DFT results

orthorhombic strontium stannate (010)/cubic zinc selenide (100) heterostructure, fit 2; r2SCAN+rVV10 with HSE06 band edges; VBM of SrSnO$_{3}$ relative to ZnSe -0.996 eV; CBM of SrSnO$_{3}$ relative to ZnSe 0.236 eV
trigonal hafnium disulfide (0001)/cubic magnesium stannide (111) heterostructure; r2SCAN+rVV10 with HSE06 band edges; VBM of HfS$_{2}$ relative to Mg$_{2}$Sn -1.76 eV; CBM of HfS$_{2}$ relative to Mg$_{2}$Sn 0.0465 eV
fcc copper(111) on cubic zinc sulfide (110), fit 3; r2SCAN+rVV10 (remark: this method failed a lab check: work of separation); work of separation W$_{sep}$ 1.16 J/m^2
Fm-3m ZrN(100) on Cmcm NiB(010); r2SCAN+rVV10; work of separation W$_{sep}$ 2.22 J/m^2; shortest interfacial contact distance 2.18 Å; ΔΦ (ZrN relative to NiB) -2.96 eV
rhenium monosilicide/silicon(111) metal-semiconductor junction; DFT-r2SCAN; interfacial energy per unit area (γ$_{int}$) 0.809 J/m^2
cubic argon(100) on hexagonal silicon nitride (10$\bar{1}$0), fit 2; r2SCAN+rVV10; work of separation W$_{sep}$ 0.170 J/m^2; shortest interfacial contact distance 3.36 Å; potential step due to the interface dipole -0.169 eV
orthorhombic calcium metaborate (101)/tetragonal BaAl$_{2}$Te$_{4}$(100) heterostructure; r2SCAN+rVV10 with HSE06 band edges; VBM of CaB$_{2}$O$_{4}$ relative to BaAl$_{2}$Te$_{4}$ -3.53 eV; CBM of CaB$_{2}$O$_{4}$ relative to BaAl$_{2}$Te$_{4}$ 1.68 eV
Td-WTe$_{2}$(001) on trigonal magnesium iodide (0001); r2SCAN+rVV10; shortest interfacial contact distance 3.98 Å; potential step due to the interface dipole 0.141 eV
tetragonal Cd$_{3}$GeO$_{5}$ in P4/nmm; an estimate of the branch point (r2SCAN); charge neutrality level above the VBM 2.21 eV
orthorhombic ZnCd$_{2}$HgS$_{4}$ in Pmn2$_{1}$; derived from HSE06 and from an estimate of the branch point (r2SCAN); shifted branch point energy E$_{BP}$ above the conduction band edge -0.30 eV
tantalum nitride (10$\bar{1}$1) [P$\bar{6}$2m] on cubic zirconia(110); r2SCAN+rVV10 (remark: this method failed a lab check: work of separation); work of separation W$_{sep}$ 1.96 J/m^2
film of vanadium(110) on tetragonal zirconia-type hafnium oxide (001); r2SCAN+rVV10 with HSE06 band edges; E$_{c}$ − E$_{F}$ at the interface 1.59 eV
tetragonal Al$_{15}$Nb$_{2}$TaZr$_{2}$ in I4/mmm; DFT-r2SCAN; ΔH$_{f}$ -0.44 eV atom⁻¹
trigonal AlBeCuSi$_{2}$S$_{7}$ in P3$_{1}$; DD-r2SCANH with spin-orbit coupling; calculated band gap 3.59 eV
cubic barium fluoride (110)/cubic lead sulfide (100) heterostructure, fit 2; r2SCAN+rVV10 with HSE06 band edges; VBM of BaF$_{2}$ relative to PbS -5.09 eV; CBM of BaF$_{2}$ relative to PbS 3.30 eV
orthorhombic chrome carbide (001) on cubic zinc aluminate (110); r2SCAN+rVV10; shortest interfacial contact distance 1.99 Å; potential step due to the interface dipole -0.104 eV
fcc gold(111) on cubic lithium antimonide (110), fit 3; r2SCAN+rVV10 (remark: this method failed a lab check: work of separation); work of separation W$_{sep}$ 1.68 J/m^2
tetragonal strontium molybdate (001)/orthorhombic molybdenum trioxide (100) heterostructure; r2SCAN+rVV10 with HSE06 band edges; VBM of SrMoO$_{4}$ relative to MoO$_{3}$ 1.66 eV; CBM of SrMoO$_{4}$ relative to MoO$_{3}$ 3.63 eV
fcc aluminum(100) on orthorhombic vanadium monoboride (010); r2SCAN+rVV10; work of separation W$_{sep}$ 3.70 J/m^2; shortest interfacial contact distance 2.35 Å; ΔΦ (Al relative to VB) 0.357 eV
delafossite PtCoO$_{2}$(01$\bar{1}$2) on cubic zinc selenide (110); r2SCAN+rVV10 (remark: this method failed a lab check: work of separation); work of separation W$_{sep}$ 0.664 J/m^2
Si0.59375Ge0.40625/Si on Si0.875Ge0.125(001); HSE06 + SOC; CBM of Si relative to Si$_{0.59375}$Ge$_{0.40625}$ -0.215 eV; VBM of Si$_{0.59375}$Ge$_{0.40625}$ relative to Si 0.371 eV; calculated band gap of Si$_{0.59375}$Ge$_{0.40625}$ 0.892 eV; calculated band gap of Si 1.05 eV
orthorhombic BiTi$_{8}$O$_{7}$(010) on hexagonal lead iodide (0001) [4H polytype]; r2SCAN+rVV10 (remark: this method failed a lab check: work of separation); work of separation W$_{sep}$ 0.347 J/m^2
tungsten disulfide monolayer/dicalcium nitride interface; r2SCAN+rVV10; unrelaxed work of separation W$_{sep}$ 1.40 J/m^2; sheet-to-surface distance 2.59 Å; contact work function 3.57 eV; vacuum level shift on adding the 2D layer 0.817 eV
junction between In$_{0.625}$Al$_{0.1875}$Ga$_{0.1875}$As and In$_{0.3125}$Al$_{0.6875}$As$_{0.9375}$P$_{0.0625}$, coherently strained to (001)-oriented InP; HSE06 + SOC; CBM of In$_{0.3125}$Al$_{0.6875}$As$_{0.9375}$P$_{0.0625}$ relative to In$_{0.625}$Al$_{0.1875}$Ga$_{0.1875}$As 0.667 eV; VBM of In$_{0.625}$Al$_{0.1875}$Ga$_{0.1875}$As relative to In$_{0.3125}$Al$_{0.6875}$As$_{0.9375}$P$_{0.0625}$ 0.208 eV; calculated band gap of In$_{0.625}$Al$_{0.1875}$Ga$_{0.1875}$As 0.856 eV; calculated band gap of In$_{0.3125}$Al$_{0.6875}$As$_{0.9375}$P$_{0.0625}$ 1.73 eV